With ωB97X-D3(BJ), we obtain for gaseous CrO2(OEt)2⁺ (doublet, cation of: diethoxodioxochromium) (remark: the ion is at best metastable) a minimum center–ligand bond length r(Cr–O) of 1.537 Å, a longest Cr–O distance from the central atom to a ligand of 1.916 Å, an O-Cr-O bond angle (min.) of 105 deg and a largest O–Cr–O bond angle of 115 deg.
Calculations on an In atom (bonded to 5 O at 2.08 to 2.22 Å) in amorphous indium gallium zinc oxide with an atomic ratio of In:Ga:Zn = 3:1:1 (pristine, quenched model 5) with r2SCAN with semicore states (remark: such values missed their lab check, which had only other elements; a learned potential made the glass) yield a C_Q(¹¹⁵In) of 415 MHz.
Calculations on a Te atom occupying an O lattice site in B4 ZnO (M_tot = 0 μ_B at q = +6, M_tot = 1 μ_B at q = +5) with HSE06 (remark: the same atoms are lower as another defect; it has rearranged away from the named sites; one charge is never the lowest (negative U); an unsure charge correction; from an extrapolated curve; such values missed their lab check) yield a reorganization energy in charge state +5, from the optimized geometry of charge state +6 of 2.31 eV.
Calculations on HCOOH* → CHOH* + O* on EtCp-precovered Rh(211) (1.7 EtCp/nm²) (slab area 1.78 × 10⁻¹⁴ cm² per cell) with optB88-vdW//rev-vdW-DF2 (remark: the same calculation in rev-vdW-DF2 missed its lab check on clean surfaces' barriers) yield an Ea from the adsorbed reactant of 0.84 eV and an ETS − E(separately adsorbed products) of 1.17 eV.
Calculations on [Cr(C₂O₄)₂(H₂O)₂]⁻ in aqueous solution (octahedral, quartet, ligand bound by 4 carboxyl O; ligand, in any protonation state: oxalate) with B3LYP-D4/C-PCM with 12 explicit outer waters yield an average bond distance between Cr and the carboxyl O of the ligand of 1.980 Å, an average Cr–OH₂ bond length of 2.003 Å, a number of H-bonds donated to outer-shell waters of 4 and a number of HOH···solute hydrogen bonds from the outer waters of 5.
Calculations on an Y atom occupying a Zr lattice site paired with a C atom occupying an O lattice site in HfZrO₄ in Pc (polar orthorhombic phase, Hf and Zr in alternate (001) planes, charge +1, on the O site with 2 Zr at 2.04 to 2.16 Å and 1 Hf at 2.13 Å, atom: Hf with 6 O at 2.01 to 2.27 Å and 1 C at 2.11 Å, 2.1 Å from the defect) with HSE06 ΔSCF on r2SCAN geometries (remark: such values missed their lab check, which had only other elements; the frozen core may make Hf's shifts 10 to 20% too large) yield a ΔBE(Hf 4f) vs. defect-free bulk of -0.65 eV.
Calculations on Mo5Si3 in I4/mcm (W5Si3-type structure, in shear on (110) along [001], other stresses relaxed) with RPBE (remark: the same calculation in r2SCAN missed its lab check) yield a theoretical shear strength at the first true-stress peak of 15.6 GPa.
Calculations on the gas-phase formation of YHCl₂ and Al(CH₃)₂Cl from YCl₃ and AlH(CH₃)₂ via ligand exchange with ωB97X-D3(BJ) yield an entropy of reaction at 298 K and 1 bar of 13.0 J/(mol K) and a vibrational zero-point term in ΔrH of -2.7 kJ/mol.
Calculations on a Si vacancy near the interface of SiO2 on Si0.5Ge0.5(001) strained to Si (2.2 Å into the Si0.5Ge0.5 from interface 1, at a site bonded to 2 Ge + 2 Si) with HSE06 (remark: one site in one model; shallow levels aren't counted) yield a q(EF = E_VBM), Si₀.₅Ge₀.₅ of 0.00 e and a most stable defect charge when the Fermi energy is at the bottom of the Si₀.₅Ge₀.₅ conduction band of -2 e.
Calculations on gaseous SeH(OSiMe3) (name: hydrido(trimethylsiloxo)selenium) with binary-encounter-Bethe (BEB) theory on Hartree-Fock orbitals with an ωB97M-V threshold (remark: not checked against measurements) yield an electron impact energy at maximum σ_ion of 72 eV.
With r2SCAN+rVV10, we obtain for Re ad-cluster of 6 atoms on Ti(0001) (no chemical reaction with the support) (remark: this method missed its lab check; a larger cell may hold a lower, longer shape; the slab's magnetism may be an artefact) an energy of the non-flat (heaped or upright) geometry referenced to the flat-lying geometry of 1.31 eV.
Calculations on a Te atom occupying an As lattice site paired with Ga on the As site in zinc-blende GaAs in F4̄3m (charge 0, spin 1/2, about Cs symmetry, nucleus: As with 4 Ga at 2.46 to 2.47 Å, 3.99 Å from the atom with the most spin) with PBEsol on HSE06 geometries yield a CQ(⁷⁵As) of 17.8 MHz and a Voronoi spin population of the atom of 0.059 electrons.
With PBEsol on r2SCAN geometries, we obtain for an O vacancy (4.0 Å into the orthorhombic Hf0.5Zr0.5O2 from the electrode's outer plane that the polarization points away from; nearest its centre are Zr at 2.1 Å, Hf at 2.2 Å and Hf at 2.3 Å) in a stack of o-phase Hf₀.₅Zr₀.₅O₂ MIM stack (TiN(111) electrodes, O excess of 5.6 atoms nm⁻²) (remark: atoms' shifts narrowly missed their lab check; one small model of the interface; the oxide has a head-to-head domain wall) a defect-induced Zr 3d core-level binding-energy shift without final-state effects, for an individual atom 2.1 Å from the defect centre of -0.36 eV, a defect-induced Hf 4f core-level binding-energy shift without final-state effects, for an individual atom 2.2 Å from the defect centre of -0.12 eV, a defect-induced Hf 4f core-level binding-energy shift without final-state effects, for an individual atom 2.3 Å from the defect centre of -0.25 eV, a defect-induced Zr 3d core-level binding-energy shift without final-state effects, for an individual atom 2.4 Å from the defect centre of -0.29 eV, a change in O 1s binding energy on introducing the defect (initial-state model, single atom, lower in value of 2 kinds of site 2.5 Å from the defect centre) of 0.06 eV and a defect-induced O 1s core-level binding energy shift (initial-state approximation, single atom at 2.5 Å from the defect centre, higher-valued of 2 groups there) of 0.12 eV.
With PBEsol ΔSCF on HSE06 geometries, we obtain for a Si atom (bonded to 2 O at 1.62 to 1.65 Å and 2 Si at 2.31 to 2.32 Å; bonded to the added O; 2.5 Å into the Si from the interface) at a regular Si-Si bond with added O (charge 0; 1.5 Å into the Si from the interface) in a stack of structural model 3 of SiO₂ on (001)-oriented Si (remark: atoms' shifts narrowly missed their lab check; one small model of the interface; the frozen core made Si's shifts 12% too large in test molecules) a Si 2p BE shift vs. the same atom without the defect of 0.87 eV, an initial-state contribution to the Si 2p core-level shift relative to the same atom without the defect of 0.57 eV and a final-state (screening) contribution to the Si 2p binding energy shift relative to the same atom in the defect-free structure of 0.30 eV.
With r2SCAN+rVV10, we obtain for a Cr adatom on Al(110) (remark: this method missed its lab check on metal adatoms; the adatom is metastable, as it's lower once it enters or rearranges the surface) a ΔE_ads from the free atom (negative = exothermic) of -2.908 eV.
Calculations on an O atom (neighbours Zn at 1.97 Å (which has 4 O), Ga at 2.03 Å (5 O), In at 2.06 Å (4 O), In at 2.30 Å (6 O); 2.88 Å from the defect) at an O vacancy with one H 2.3 Å away (charge -1; as H on metal; the missing O was bonded to 2 In and 2 Ga; the metals nearest to the vacant site are In at 1.8 Å, Ga at 2.2 Å, In at 2.4 Å, Ga at 2.4 Å and In at 2.8 Å) in amorphous indium gallium zinc oxide with an atomic ratio of In:Ga:Zn = 3:2:1 with r2SCAN ΔSCF (remark: not checked against measurements; a learned potential made the glass; metals trap two of the electrons, and in HSE06 such forms are almost never as stable as charge +1; without the cell's charged background, about 0.2 eV higher per unit of positive charge) yield an O 1s core-level binding energy shift relative to the O average in the defect-free film of 0.74 eV.
Calculations on a Zn interstitial defect in rhombohedral Bi₂Te₃ (chemical potentials referenced to the elemental phases) with HSE06 (remark: a lower state may be missing; not checked against measurements) yield a formation energy (EF = Eg/2) of -0.14 eV, a lowest-formation-energy charge state at midgap of 2 e and a formation energy (charge +2, Fermi level at VBM) of -1.00 eV.
Calculations on one fluorine atom introduced into the amorphous Ru₇₀Ta₃₀ structure (in one cell, at the most stable site, with nearby atoms Ta 2.22, Ta 2.28, Ta 2.29, Ta 2.29, Ru 2.41 Å away) with r2SCAN (remark: a most stable site has a host atom moved to another place, and a lower one may have been missed; a learned potential made the glass) yield a net Bader charge of the fluorine atom of -0.83 e, an approximate volume change per added F atom of 6.8 Å³ and a maximum host-atom displacement d_max (found for ruthenium) of 1.78 Å.
Calculations on the reaction Ru(dmpd)2* → Ru(CH3C(CH2)CHC(CH2)CH2)(dmpd)* + H* on Ru(10-15) precovered with 11.8 H per nm² (1.69 nm² cell, dmpd: 2,4-dimethylpentadienyl) with r2SCAN+rVV10//rev-vdW-DF2 (remark: the same calculation in rev-vdW-DF2 missed its lab check on clean surfaces' barriers; it binds differently on the clean surface) yield a difference in gas-referenced transition-state energy between the covered and clean surfaces (covered − clean) of 2.50 eV.
With r2SCAN+rVV10, we obtain for the removal of one surface atom as GeO(g) on 2.4 O per nm² adsorbed on fully H-capped Ge(111) (one H on every topmost Ge) (periodic surface cell, 1.25 nm² in area) (remark: not checked against measurements; an upper bound) a lowest-energy removal cost among the sites examined, any ligands taken off the surface of 4.30 eV.
With r2SCAN with semicore states, we obtain for an O atom (bonded to 3 Ga at 1.85 to 2.10 Å) (the higher in coupling of 2 such) in non-crystalline In-Ga oxide of metal composition In:Ga = 1:5 (pristine, quenched model 6) (remark: such values missed their lab check; a learned potential made the glass) a ¹⁷O quadrupolar coupling constant C_Q of 4.43 MHz.
Calculations on the transition state for diffusion of H into the Si/Ti-terminated C54-TiSi2(131) surface (axes a < b < c, the most weakly bound atom of an adsorbed layer of 9.5 H atoms/nm² (7 per cell), with the others left on the surface, between its most stable site on the surface and that up to 2.15 Å deep) with rev-vdW-DF2 yield a lower of the two H vibrational frequencies perpendicular to the path (host atoms fixed) of 920 cm⁻¹ and a wavenumber ν̃ of the higher of two localised H modes across the path in a static lattice of 1434 cm⁻¹.
Calculations on B on Ga's site next to Ca on Ga's site in wurtzite GaN in P63mc (net spin 1 μB at charge 0 and 0 μB at charge -1) with HSE06 (remark: from an extrapolated curve; such barriers missed their lab check, and real ones can be far lower) yield a classical thermal barrier for hole capture from the 1D configuration-coordinate model, starting charge state -1 of 0.06 eV.
Calculations on breakdown of Ru(CH₃)Cl₃ already adsorbed on Al/Ru-terminated RuAl(110) into RuCl₃* and CH₃* with rev-vdW-DF2 (remark: this method missed its lab check) yield an Ea from the adsorbed reactant of 0.69 eV.